Relaxed structures from a DFT study of these cases:
- an O vacancy with added NH near the interface of amorphous SiO2 on amorphous InGaZnO4
- an O vacancy near the interface of amorphous SiO2 on amorphous InGaZnO4

They can include metastable forms and reference structures, such as a clean host or a free molecule. Learned potentials proposed many of the starting structures, and made any amorphous part.

A periodic cell (Ga20HIn20NO149Si35Zn20), relaxed in HSE06:
246
Lattice="11 0 0 0 11 0 0 0 26.3236" pbc="T T T"
O 4.778 10.291 0.019
Si 9.33 10.088 0.085
O 7.642 9.96 0.185
O 9.774 0.561 0.392
O 6.737 1.877 0.391
O 4.675 3.732 0.528
O 1.574 7.475 0.525
Zn 8.846 2.157 0.586
Zn 0.429 5.814 0.616
Ga 6.288 0.143 0.727
N 2.028 2.576 0.732
H 1.113 3.006 0.814
O 2.149 10.401 0.821
In 5.423 5.78 0.914
O 9.523 6.067 0.959
O 6.667 7.443 1.11
O 10.023 9.057 1.154
In 8.639 7.621 1.865
Ga 0.952 8.736 1.908
Zn 3.07 3.818 1.964
In 1.895 1.002 2.198
O 9.049 3.194 2.198
O 0.976 4.74 2.225
O 6.043 10.778 2.485
O 4.322 5.383 2.659
Zn 4.608 9.389 2.751
Ga 10.653 3.609 2.942
O 2.71 8.463 2.859
O 10.964 7.503 3.084
O 0.75 10.274 3.122
O 5.987 2.827 3.193
O 3.496 10.941 3.347
O 0.459 2.026 3.384
O 3.161 2.538 3.487
Zn 7.844 2.479 3.488
O 8.162 8.557 3.646
Zn 3.653 6.976 3.745
Ga 5.541 4.494 3.81
O 7 5.598 3.939
Zn 0.784 5.914 3.903
Zn 7.395 10.301 3.873
In 5.015 1.205 4.035
Ga 2.229 9.858 4.176
O 8.546 0.832 4.268
O 5.129 8.197 4.269
O 10.32 4.535 4.549
In 10.633 0.618 4.677
Zn 6.834 7.398 4.84
In 9.942 8.165 4.778
O 2.406 6.132 4.94
Ga 2.544 2.201 5.192
O 6.131 10.874 5.271
O 1.742 0.548 5.418
In 8.372 4.949 5.42
O 4.748 4.575 5.468
O 7.278 3.156 5.604
O 2.635 9.009 5.72
O 10.564 9.83 5.724
O 8.573 6.968 5.83
O 4.247 1.883 5.936
Zn 5.037 9.3 5.99
O 0.178 7.015 6.11
O 10.102 1.859 6.33
O 1.856 3.556 6.281
Ga 3.135 4.976 6.292
In 7.928 1.261 6.383
Zn 10.855 3.658 6.358
Ga 1.883 7.527 6.523
Ga 5.621 3.508 6.755
O 6.219 7.95 6.977
O 9.433 4.796 7.309
In 1.995 10.48 7.272
O 8.177 10.504 7.439
O 2.983 6.376 7.454
Ga 10.011 6.63 7.521
O 6.122 1.826 7.625
Zn 10.04 9.82 7.599
O 4.237 10.146 7.585
Ga 4.492 0.966 7.666
O 6.582 4.902 7.679
O 3.985 3.889 7.914
Ga 7.521 8.85 7.896
O 2.731 1.257 8.198
O 1.576 8.615 8.187
O 9.211 8.125 8.269
Zn 10.353 1.651 8.361
Zn 5.693 6.622 8.395
O 8.475 2.228 8.461
Ga 2.381 3.019 8.462
O 0.305 10.975 8.462
Ga 7.952 4.028 8.618
O 0.547 3.255 8.749
O 0.358 6.16 8.794
Ga 6.788 1.488 9.42
In 2.287 6.967 9.407
O 4.347 7.636 9.508
O 6.843 9.135 9.602
O 5.013 0.713 9.695
Ga 10.773 4.679 9.668
In 4.744 9.616 9.726
Zn 4.811 4.083 9.834
O 6.609 3.309 9.94
O 8.941 4.88 9.944
Zn 0.91 9.64 10
O 3.104 3.016 10.26
O 6.299 6.141 10.435
O 3.491 5.557 10.575
O 7.656 0.726 10.845
O 2.848 10.117 10.755
In 8.337 9.696 10.906
O 10.296 10.344 10.869
In 3.146 1.117 11.006
O 1.384 7.989 11.1
Ga 7.932 5.837 11.227
O 0.532 4.966 11.33
Ga 4.781 6.732 11.318
O 9.772 2.495 11.452
Zn 2.365 4.283 11.532
O 8.983 7.266 11.681
In 7.747 2.655 11.822
Ga 10.587 0.886 11.87
O 1.285 1.575 12.003
O 4.751 8.483 12.065
O 5.732 2.497 12.363
In 0.13 6.9 12.354
Zn 10.574 3.828 12.625
O 7.601 4.63 12.582
In 2.698 8.907 12.733
O 7.572 9.482 12.819
O 3.619 1.133 13.072
O 4.575 5.707 13.075
O 9.936 0.032 13.437
O 2.199 6.854 13.39
Si 5.128 1.537 13.549
O 2.467 4.168 13.463
Zn 8.513 7.898 13.535
Ga 5.758 9.192 13.532
O 5.936 0.13 13.677
O 10.243 5.487 13.652
O 10.405 8.373 13.71
Zn 7.915 0.196 13.768
O 1.375 10.114 13.766
In 5.966 4.223 13.896
Si 3.129 5.62 13.898
In 1.923 2.059 14.003
O 8.242 2.092 14.016
O 10.875 2.679 14.156
Si 10.844 9.861 14.162
O 6.673 7.768 14.414
O 4.093 9.215 14.52
O 5.126 2.542 14.784
Si 9.483 2.539 14.983
Si 9.77 5.444 15.195
O 8.669 6.633 15.421
O 9.109 4.016 15.547
O 6.367 5.308 15.523
O 3.435 5.639 15.484
Si 7.023 6.729 15.626
O 10.374 10.009 15.723
O 2.119 1.993 15.974
O 0.054 5.686 16.125
Si 4.072 9.684 16.084
O 9.738 1.535 16.218
O 5.393 10.588 16.292
O 2.761 10.503 16.517
O 7.906 10.771 16.477
Si 9.514 -0.001 16.661
Si 3.606 5.119 17.012
Si 2.482 0.987 17.143
O 4.395 3.736 17.071
O 6.676 7.395 17.052
O 4.243 8.446 17.091
Si 6.521 0.185 17.253
O 6.317 1.782 17.404
O 2.107 4.971 17.628
Si 0.592 5.523 17.623
Si 4.965 2.522 17.939
Si 5.282 7.493 17.871
O 3.795 1.411 18.01
O 4.475 6.107 17.962
O 1.282 0.911 18.222
O 9.932 10.759 18.191
O 0.562 7.011 18.267
O 10.608 4.553 18.472
O 6.483 10.534 18.733
Si 10.932 0.708 19.048
O 10.101 2.075 19.272
O 5.749 8.077 19.317
O 5.352 3.084 19.414
O 2.596 8.126 19.582
Si 10.354 3.587 19.738
Si 1.155 7.397 19.702
Si 5.877 9.6 19.893
O 4.352 9.962 20.317
O 3.127 4.012 20.446
O 0.278 0.041 20.468
O 1.356 6.043 20.543
O 0.17 8.408 20.487
O 0.658 3.538 20.677
Si 4.708 3.844 20.663
O 9.114 4.12 20.655
Si 3.335 8.831 20.844
O 5.277 5.352 20.852
Si 1.779 4.594 21.082
O 6.73 9.76 21.245
Si 0.618 9.728 21.324
O 4.051 7.656 21.715
O 2.189 9.587 21.696
O 4.971 3 22.014
Si 5.019 6.408 22.046
Si 8.818 3.972 22.235
O 6.477 6.969 22.404
O 7.549 3.022 22.486
O 1.913 4.758 22.675
O 10.844 9.802 22.718
O 6.09 0.82 22.849
O 8.904 8.034 22.831
Si 6.771 10.356 22.765
Si 6.128 2.417 22.969
O 10.149 3.442 22.971
O 8.529 5.41 22.974
O 8.353 10.602 23.065
Si 7.853 6.879 23.197
O 4.377 5.572 23.302
Si 9.442 9.468 23.394
O 6.128 9.363 23.84
Si 2.937 5.054 23.87
O 5.825 2.873 24.494
Si 10.57 3.442 24.535
O 0.75 2.353 24.718
O 3.009 3.654 24.7
O 2.389 6.31 24.747
O 7.583 6.901 24.804
O 9.689 9.417 24.979
O 3.006 0.909 25.139
O 2.851 9.061 25.073
O 10.909 4.911 25.175
O 9.15 3.167 25.306
Si 2.25 2.356 25.352
In 8.715 5.264 25.616
In 6.202 8.44 25.626
Si 2.771 7.554 25.715
Si 3.173 10.449 25.895
Si 5.982 3.196 26.066
O 4.325 7.263 26.189
O 6.902 4.535 26.307

A periodic cell (Ga20HIn20NO149Si35Zn20), relaxed in HSE06:
246
Lattice="11 0 0 0 11 0 0 0 26.3236" pbc="T T T"
O 4.708 10.301 0.039
O 7.645 10.068 0.115
Si 9.31 10.07 0.107
O 6.716 1.858 0.347
O 9.883 0.539 0.542
O 1.591 7.41 0.525
Zn 8.755 2.144 0.576
O 4.616 3.628 0.552
Zn 0.367 5.796 0.609
Ga 6.23 0.137 0.737
N 1.847 2.451 0.664
O 2.004 10.303 0.731
H 1.213 3.237 0.817
In 5.396 5.792 0.948
O 9.46 6.049 0.945
O 6.645 7.486 1.087
O 9.939 9.019 1.151
In 0.808 0.779 1.584
Zn 3.219 3.233 1.893
In 8.594 7.587 1.893
Ga 1.085 8.602 1.976
O 8.986 3.182 2.16
O 0.868 4.692 2.158
O 6.141 10.77 2.491
O 4.431 5.48 2.699
Ga 10.584 3.603 2.919
O 2.788 8.508 2.859
Zn 4.687 9.436 2.857
O 0.017 7.434 3.069
O 0.7 10.202 3.066
O 0.344 1.957 3.243
O 6.026 2.848 3.176
O 3.639 10.981 3.41
Zn 7.855 2.483 3.535
O 3.374 2.807 3.689
O 8.197 8.531 3.675
Ga 5.535 4.5 3.836
Zn 3.711 7.01 3.761
Zn 0.851 5.825 3.859
Zn 7.466 10.298 3.893
O 7.043 5.585 3.985
In 5.073 1.255 4.098
Ga 2.266 10.041 4.11
O 8.589 0.844 4.274
O 5.185 8.219 4.343
O 10.336 4.487 4.557
In 10.651 0.661 4.739
In 10.008 8.145 4.763
O 2.433 6.143 4.917
Zn 6.873 7.373 4.907
Ga 2.612 2.237 5.219
O 6.23 10.914 5.309
O 1.741 0.618 5.389
O 4.814 4.629 5.528
In 8.391 4.928 5.462
O 7.291 3.13 5.622
O 2.566 9.088 5.656
O 10.538 9.844 5.713
O 8.643 6.955 5.86
O 4.288 1.888 6.013
Zn 5.111 9.339 6.013
O 0.221 7.021 6.11
O 1.895 3.576 6.329
Ga 3.17 5.007 6.28
In 7.926 1.237 6.405
O 10.112 1.883 6.363
Zn 10.894 3.672 6.401
Ga 1.921 7.569 6.479
Ga 5.637 3.506 6.793
O 6.273 7.951 6.997
O 9.471 4.79 7.334
In 2.027 10.495 7.252
O 3.027 6.423 7.421
Ga 10.037 6.64 7.507
O 8.204 10.516 7.511
Zn 10.07 9.816 7.602
O 4.263 10.145 7.586
Ga 4.525 0.964 7.727
O 6.157 1.826 7.673
O 6.63 4.896 7.697
Ga 7.561 8.847 7.934
O 4.02 3.913 7.951
O 2.752 1.258 8.227
O 1.611 8.631 8.175
O 9.253 8.128 8.295
Zn 10.377 1.651 8.388
Zn 5.718 6.614 8.397
O 0.339 10.981 8.446
O 8.508 2.222 8.504
Ga 2.411 3.033 8.465
Ga 7.979 4.018 8.649
O 0.574 3.256 8.768
O 0.388 6.162 8.785
In 2.308 6.975 9.381
Ga 6.836 1.473 9.452
O 4.371 7.632 9.507
O 6.863 9.113 9.633
O 5.043 0.697 9.719
Ga 10.792 4.69 9.665
In 4.768 9.605 9.751
Zn 4.841 4.087 9.859
O 6.637 3.299 9.969
O 8.962 4.891 9.964
Zn 0.934 9.64 9.979
O 3.13 3.019 10.274
O 6.298 6.118 10.445
O 3.489 5.568 10.577
O 2.864 10.116 10.761
O 7.678 0.71 10.895
In 8.369 9.665 10.925
O 10.317 10.344 10.851
In 3.15 1.117 11.002
O 1.396 7.992 11.09
Ga 7.937 5.841 11.237
O 0.541 4.973 11.333
Ga 4.782 6.731 11.319
O 9.78 2.501 11.454
Zn 2.374 4.289 11.53
O 8.979 7.285 11.678
In 7.758 2.67 11.838
Ga 10.591 0.887 11.854
O 1.289 1.575 11.997
O 4.756 8.483 12.067
In 0.138 6.905 12.342
O 5.74 2.505 12.379
Zn 10.588 3.83 12.622
O 7.604 4.644 12.6
In 2.697 8.911 12.726
O 7.574 9.471 12.831
O 3.623 1.136 13.071
O 4.572 5.707 13.081
O 9.939 0.032 13.418
O 2.197 6.859 13.391
O 2.462 4.172 13.465
Ga 5.76 9.19 13.537
Si 5.129 1.537 13.556
O 10.233 5.493 13.639
Zn 8.515 7.891 13.55
O 5.936 0.128 13.678
Zn 7.915 0.204 13.717
O 10.409 8.373 13.702
O 1.376 10.116 13.77
In 5.96 4.223 13.902
Si 3.124 5.623 13.898
In 1.925 2.058 13.993
O 8.244 2.091 14.016
O 10.877 2.681 14.158
Si 10.841 9.863 14.152
O 6.662 7.762 14.424
O 4.091 9.216 14.522
O 5.125 2.537 14.796
Si 9.485 2.537 14.981
Si 9.765 5.444 15.181
O 8.663 6.631 15.419
O 9.111 4.015 15.544
O 6.362 5.301 15.535
O 3.426 5.645 15.487
Si 7.016 6.724 15.631
O 10.354 10.006 15.709
O 2.127 1.994 15.962
O 0.054 5.692 16.105
Si 4.066 9.685 16.085
O 9.731 1.53 16.216
O 5.382 10.597 16.299
O 2.752 10.499 16.522
O 7.895 10.766 16.504
Si 9.502 10.994 16.656
Si 3.595 5.123 17.012
Si 2.478 0.989 17.133
O 4.38 3.738 17.073
O 6.673 7.388 17.061
O 4.242 8.449 17.095
Si 6.509 0.188 17.264
O 6.311 1.785 17.419
O 2.094 4.978 17.628
Si 0.578 5.526 17.606
Si 4.952 2.523 17.938
Si 5.276 7.49 17.873
O 3.787 1.409 18.009
O 4.464 6.107 17.966
O 1.273 0.934 18.207
O 9.939 10.748 18.182
O 0.535 7.01 18.259
O 10.586 4.554 18.445
O 6.453 10.536 18.747
Si 10.925 0.717 19.028
O 10.072 2.074 19.246
O 5.736 8.07 19.325
O 5.324 3.089 19.418
O 2.567 8.111 19.585
Si 10.316 3.587 19.706
Si 1.115 7.403 19.696
Si 5.854 9.592 19.899
O 4.327 9.943 20.332
O 3.089 4.064 20.406
O 0.283 0.067 20.454
O 0.133 8.433 20.459
O 9.059 4.118 20.604
O 1.285 6.06 20.566
O 0.614 3.544 20.657
Si 4.661 3.853 20.652
Si 3.304 8.814 20.848
O 5.27 5.342 20.873
Si 1.731 4.603 21.061
Si 0.594 9.744 21.301
O 6.707 9.753 21.254
O 4.005 7.633 21.725
O 2.158 9.575 21.695
O 4.868 2.989 22.005
Si 4.985 6.396 22.061
Si 8.74 3.993 22.18
O 7.446 3.078 22.446
O 6.427 6.992 22.437
O 1.875 4.716 22.659
O 10.806 9.833 22.685
O 6.046 0.832 22.819
Si 6.736 10.372 22.763
Si 6.049 2.428 22.942
O 10.048 3.426 22.929
O 8.498 5.44 22.911
O 8.867 8.073 22.874
O 8.313 10.636 23.073
Si 7.824 6.894 23.196
O 4.336 5.54 23.304
Si 9.419 9.517 23.391
Si 2.891 5.019 23.856
O 6.09 9.395 23.853
O 5.75 2.864 24.477
Si 10.484 3.411 24.483
O 0.666 2.31 24.611
O 2.933 3.623 24.706
O 2.334 6.274 24.725
O 7.564 6.887 24.803
O 2.856 9.008 25.047
O 9.735 9.546 24.969
O 2.904 0.858 25.108
O 10.818 4.869 25.146
Si 2.148 2.309 25.288
O 9.082 3.101 25.28
In 8.653 5.229 25.619
In 6.167 8.431 25.608
Si 2.764 7.503 25.69
Si 3.113 10.407 25.877
Si 5.921 3.166 26.049
O 4.325 7.206 26.124
O 6.805 4.531 26.28
